With band alignment in G0W0 (on r2SCAN's bands), we obtain for the AgZnGaTe3 (010) surface (space group Cm) an electron affinity by G0W0 at the most stable face of 4.45 eV.